DFT results

r²SCAN run on amorphous Al2O3–Sr3Ca interface (remark: a learned potential made the glass; this method failed a lab check: effective work function on HfO₂) finished: effective metal work function = 3.196 eV
HSE06 with r2SCAN's spin-orbit shift run on BiOBr/SnSe2 heterobilayer finished: theoretical band gap E_g of SnSe2 = 1.452 eV, theoretical band gap E_g of BiOBr = 3.083 eV
r²SCAN run on interstitial Li at the Ge/Si0.25Ge0.75(001) interface, 1.59×10¹⁴ per cm² (remark: the alloy is an ordered stand-in) finished: energy of segregation to the interface from within Si0.25Ge0.75 = 0.06 eV, E(impurity at interface) − E(impurity in bulk Ge) = -0.03 eV, partitioning energy (bulk Ge minus bulk Si0.25Ge0.75) = 0.09 eV
r2SCAN with HSE06 band edges run on TiC/GaN(10-10) contact (remark: this method failed its lab check) finished: n-type Schottky barrier = 0.77 eV, p-type Schottky barrier = 2.38 eV
r²SCAN run on amorphous Al2O3–crystalline IrPt interface (remark: a learned potential made the glass) finished: vacuum WF of the gate electrode with the dielectric removed = 5.576 eV, unrelaxed W_sep = 1.188 J m-2
r2SCAN+rVV10 run on Ta2C(0001) on Mn3Ga(001) finished: interfacial work of separation = 4.95 J m-2, shortest film–substrate distance = 2.65 angstrom, ΔΦ (Ta2C relative to Mn3Ga) = 0.76 eV
r²SCAN run on Se substituting for Ge or Si at the Si0.5Ge0.5/Si(110) heterointerface, 0.6×10¹⁴ per cm² (remark: the alloy is an ordered stand-in) finished: E(impurity at interface) − E(impurity in bulk Si) = -0.04 eV, energy of segregation to the interface from within Si0.5Ge0.5 = 0.01 eV
r2SCAN+rVV10 run on Mo3Si(100) on Bi2MgO6(100) (remark: this method failed a lab check: work of separation) finished: interfacial work of separation = 4.99 J m-2
r2SCAN with HSE06 band edges run on MgCu2 on 3C-SiC(001) (remark: this method failed its lab check) finished: n-type Schottky barrier = 0.48 eV, p-type Schottky barrier = 1.74 eV
r2SCAN+rVV10 with HSE06 band edges run on Ia-3 Lu2O3(110) on R-3 MgTiO3(10-14) finished: VBO (Lu2O3 relative to MgTiO3) = 0.83 eV, CBO (Lu2O3 relative to MgTiO3) = 1.28 eV
r2SCAN+rVV10 with HSE06 band edges run on Pt(111) on MgO(110) (rock salt structure) finished: n-type Schottky barrier = 3.62 eV
r2SCAN+rVV10 run on Mg2Sn(111) on RbNdS2(0001) finished: interfacial work of separation = 0.17 J m-2, shortest film–substrate distance = 3.74 angstrom, interface dipole Δ = 1.04 eV
r²SCAN run on OsB2/GaP(001) contact finished: γ_int = 1.77 J m-2
r²SCAN run on TiZn2/β-Ga2O3(-201) contact finished: γ_int = -2.14 J m-2
r2SCAN+rVV10 with HSE06 band edges run on Au(110)–1L-SnSe interface (remark: this method failed a lab check: a barrier's change between two contacts, against spectra) finished: n-type Schottky barrier = 0.776 eV, p-type Schottky barrier = 0.769 eV
r2SCAN+rVV10 with HSE06 band edges run on TaB2(0001)/SnO(001) Schottky contact (remark: this method failed a lab check: a barrier's change between two metals on one substrate) finished: n-type Schottky barrier = -0.08 eV, p-type Schottky barrier = 0.32 eV
r2SCAN+rVV10 with HSE06 band edges run on VN(100)/MgI2(0001) Schottky contact (remark: this method failed a lab check: a barrier's change between two metals on one substrate) finished: n-type Schottky barrier = 1.10 eV, p-type Schottky barrier = 3.04 eV
r2SCAN+rVV10 run on Fd-3m NdMg2(110) on Fd-3m ZnGa2O4(110) (remark: this method failed a lab check: work of separation) finished: interfacial work of separation = 3.19 J m-2
r2SCAN with HSE06 band edges run on ScSi/Si(111) contact, with interfacial Al (remark: this method failed its lab check) finished: n-type Schottky barrier = 0.60 eV, p-type Schottky barrier = 0.52 eV
r2SCAN+rVV10 run on Fe(110) on YTaO4(010) (M′-fergusonite structure) (remark: this method failed a lab check: a work of adhesion's change between two substrates) finished: interfacial work of separation = 1.12 J m-2, interfacial work of adhesion (bounded above by 2γ of the metal) = 1.12 J m-2, Young contact angle θ_Y = 127 °
r²SCAN run on Hf2Si/Si(111) contact, with interfacial Sb finished: γ_int = 1.02 J m-2
r²SCAN run on crystalline HfTaC2 on amorphous ZrO2 (remark: a learned potential made the glass) finished: vacuum WF of the gate electrode with the dielectric removed = 3.157 eV, unrelaxed W_sep = 2.225 J m-2
r2SCAN+rVV10 run on P63/mmc Hf(10-10) on P4/nbm BaAl2Te4(100) finished: shortest film–substrate distance = 2.77 angstrom, interface dipole Δ = 0.05 eV
r2SCAN+rVV10 run on Pt(111) deposited on Ti5Si3(10−10) (remark: this method failed its lab check) finished: interfacial work of separation = 5.29 J m-2, interfacial work of adhesion (bounded above by 2γ of the metal) = 4.20 J m-2, Young contact angle θ_Y = 0 °